First-principles data

1. gas-phase abstraction Al(CH3CH(CH3)O)(CH3)2 + NH2 → Al(CH3CH(CH3)O)(CH2)(CH3) + NH3: CCSD(T)//ωB97X-D3(BJ) ΔH of reaction at 298 K -34.8 kJ mol⁻¹
2. the gas-phase silylation InCl3 + Si2Cl6 → In(SiCl3)Cl2 + SiCl4: CCSD(T)//ωB97X-D3(BJ) (remark: not checked against measurements) ΔH of reaction at 298 K -20.9 kJ mol⁻¹
3. vapor-phase oxidative addition (OA) step Co(CH2CHCH2)(CO)2 + CH3CH2I → Co(CH2CHCH2)(C2H5)I(CO)2: PBE0-D3(BJ)//ωB97X-D3(BJ) (remark: the same calculation in ωB97M-V missed its lab check on transition metals' reaction enthalpies; the path may end in a higher isomer of the product) ΔH of reaction at 298 K -39.5 kJ mol⁻¹
4. the gas-phase ligand exchange GeCl3CH3 + Al(CH3)3 → GeCl2(CH3)2 + Al(CH3)2Cl: CCSD(T)//ωB97X-D3(BJ) (remark: not checked against measurements) ΔH of reaction at 298 K -107.4 kJ mol⁻¹